Simulation summary

monoclinic Cd2Hg8Se3S5Te2 (No. 5) by HSE06 (remark: doubtful: it includes the strain energy of another functional's geometry) -> formation energy referenced to the I-4m2 phases of CdHg4Se4Te and CdHg4S4Te 10.07 meV atom⁻¹